{"formula": "BCl3 adsorbed on Cu(100), with half a layer of Cl in fourfold hollows (c(2×2))", "case": "coverage 0.99 per nm², intact", "xc": "r2SCAN+rVV10", "remark": "not checked against measurements", "E_ads (negative for stable adsorption) [eV]": -0.33}
{"formula": "trisilylamine adsorbed on hydroxylated hexagonal La2O3(0001), with 10.0 OH per nm²", "case": "coverage 0.83 per nm², intact", "xc": "HSE06-D3//r2SCAN+rVV10", "remark": "not checked against measurements; one of several forms of this termination; the surface is metastable, as it has a lower form; a bond of the surface opens", "E_ads (negative for stable adsorption) [eV]": -1.63}
{"formula": "MoOCl4 adsorbed on bare Ge(100), with buckled dimers (p(2×2))", "case": "coverage 0.78 per nm², intact", "xc": "RPA+rSE@PBEsol//r2SCAN+rVV10", "remark": "not checked against measurements; at best metastable, as a reacted form is lower in r2SCAN+rVV10", "E_ads (negative for stable adsorption) [eV]": -2.64}
{"formula": "SiBrI₃ on the Mo/Si-terminated (110) surface of tetragonal MoSi₂", "xc": "r2SCAN+rVV10//rev-vdW-DF2", "remark": "the same calculation in rev-vdW-DF2 missed its lab check", "adsorption energy (negative values indicate binding) [eV]": -3.04, "formation energy relative to HBr(g), SiH₄(g), HI(g) and H₂(g) [eV]": -5.88}
{"formula": "SiBr₄/monoclinic ZrO₂(1̄11) adsorption system, bare surface", "case": "coverage 0.75 per nm², intact", "xc": "RPBE-D3//r2SCAN+rVV10", "remark": "not checked against measurements; at best metastable, as a reacted form is lower in r2SCAN+rVV10", "E_ads (negative for stable adsorption) [eV]": -0.68}
{"formula": "PH₃ adsorbed on single-layer MoSe₂ without a substrate", "case": "coverage 0.66 per nm², intact", "xc": "RPBE-D3//r2SCAN+rVV10", "remark": "not checked against measurements", "E_ads (negative for stable adsorption) [eV]": -0.21}
{"formula": "(CH₃)₃CNH₂ on Ir(111) with 7.8 preadsorbed NH per nm²", "case": "1.03 nm² cell", "xc": "optB88-vdW//rev-vdW-DF2", "remark": "the same calculation in rev-vdW-DF2 missed its lab check on clean surfaces; the layer has a lower arrangement that the search missed", "adsorption energy (negative values indicate binding) [eV]": -0.75}
{"formula": "hexafluoroacetylacetone (enol) adsorbed on Si(100)-(2×1), with one F on each dimer atom", "case": "coverage 0.85 per nm², intact", "xc": "rev-vdW-DF2//r2SCAN+rVV10", "remark": "not checked against measurements; at best metastable, as a reacted form is lower in r2SCAN+rVV10", "E_ads (negative for stable adsorption) [eV]": -0.40}
{"formula": "CoCp(CO)2 adsorbed on Si0.5Ge0.5(100), with OH on each dimer's Si and H on its Ge, on alternate sides of the row", "case": "coverage 0.82 per nm², intact", "xc": "ωB97M-V//r2SCAN+rVV10", "remark": "not checked against measurements; one random arrangement of the alloy", "E_ads (negative for stable adsorption) [eV]": -0.69}
{"formula": "HCl adsorbed on Al-terminated RuAl(100) precovered with 5.6 Cl per nm²", "case": "1.07 nm² cell", "xc": "r2SCAN+rVV10//rev-vdW-DF2", "remark": "the same calculation in rev-vdW-DF2 missed its lab check on clean surfaces; an adsorbed state may be short-lived; the search may have missed a lower arrangement of the layer", "adsorption energy (negative values indicate binding) [eV]": -0.84}
{"formula": "Mo(acetylacetonato)3 on (110)-oriented Mo with predeposited Zn at an areal density of 14.3 atoms/nm²", "case": "1.75 nm² cell, acac: acetylacetonate", "xc": "r2SCAN+rVV10//rev-vdW-DF2", "remark": "the same calculation in rev-vdW-DF2 missed its lab check on clean surfaces", "adsorption energy (negative values indicate binding) [eV]": -0.79}
{"formula": "Ru(PhEt)(chd) adsorbed on Ru(10-15) precovered with 5.9 O per nm²", "case": "1.69 nm² cell, PhEt: ethylbenzene, chd: 1,3-cyclohexadiene", "xc": "r2SCAN+rVV10//rev-vdW-DF2", "remark": "the same calculation in rev-vdW-DF2 missed its lab check on clean surfaces; a bond is so stretched that an adsorbate may be little more than its pieces; the layer rearranges into a higher form than its reference, and a lower one may exist; the search may have missed a lower arrangement of the layer", "adsorption energy (negative values indicate binding) [eV]": -3.80}
{"formula": "Si-terminated HfSi(210) slab with CO₂ adsorbed (bulk axes b < c < a)", "xc": "rev-vdW-DF2", "remark": "this method missed its lab check", "adsorption energy (negative values indicate binding) [eV]": -1.38, "formation energy w.r.t. H₂O(g) + CH₄(g) + H₂(g) [eV]": 0.60}
{"formula": "H2 adsorbed on Si-terminated IrSi(011) (axes b < a < c) precovered with 12.7 H per nm²", "case": "1.57 nm² cell", "xc": "optB88-vdW//rev-vdW-DF2", "remark": "the same calculation in rev-vdW-DF2 missed its lab check on clean surfaces", "adsorption energy (negative values indicate binding) [eV]": -0.09, "adsorption energy penalty vs. the clean surface (positive = weaker binding) [eV]": -0.02}
{"formula": "SiH₂Cl₂ adsorbed on Si-terminated TaSi₂(101̄2) precovered with 7.9 Br per nm²", "case": "1.53 nm² cell", "xc": "RPBE//rev-vdW-DF2", "remark": "the same calculation in rev-vdW-DF2 missed its lab check on clean surfaces; the surface itself rearranges; an adsorbed state may be short-lived; it may split as it lands; the layer has a lower arrangement that the search missed; may include a further rebuilding of the surface", "adsorption energy (negative values indicate binding) [eV]": 0.15}
{"formula": "SiH4 adsorbed on Si-terminated C54-TiSi2(111) precovered with 1.7 C6H6 per nm²", "case": "1.82 nm² cell", "xc": "rev-vdW-DF2", "remark": "this method missed its lab check on clean surfaces; a pose with a barely broken bond is lower; an adsorbed state may be short-lived", "adsorption energy (negative values indicate binding) [eV]": -0.25}